DFT results

Si₀.₇Y₀.₃O₁.₈₅/GaN interface / DFT (r2SCAN) (remark: a learned potential made the glass) / insulator density: 3.134 g/cm3 / optical permittivity of the dielectric: 2.604
SiGe(110) contacted by ScCo / r2SCAN with HSE06 band edges (remark: this method failed its lab check) / electron injection barrier: 0.38 eV / hole injection barrier: 0.66 eV